Calculated properties

## Li$_2$MgH$_4$ [Cmmm], temperature: 300, mass of: Li, mass: 2.0
Boltzmann equation in r²SCAN+rVV10, with Li's mass set to 2 results
mean width of the phonons, as a share of their frequency, at 300 K by the Boltzmann equation in r2SCAN, with one element's mass changed: 8.34 %

## Sr$_2$ZnAl$_3$ [Cm]
r2SCAN results
volume: 24.6 Å³/atom

## Ge2TeS [Pm], (11-1) surface
r²SCAN+rVV10 results
surface energy: 0.34 J/m2

## RbCuTe$_3$ [C2/c]
HSE06 results
formation energy: -0.35 eV/atom

## MgCr$_2$Se$_4$ [Fd$\bar{3}$m], (3 1 1)-oriented surface
r2SCAN results
remark: may be polar
surface energy: 0.77 J/m2

## CdIn2GeN4 [Pmn21], (120) surface
r2SCAN results
surface energy: 1.48 J/m2

## zinc silicate phase II
r2SCAN results
density: 4.66 g/cm³
energy above competing phases: 15 meV/atom
cohesive energy: 4.93 eV/atom
expt.: Zn2SiO4 (willemite, R-3): density 4 g/cm³

## Ba$_3$LaAu$_4$ [P4/mmm]
r2SCAN results
bulk modulus: 43 GPa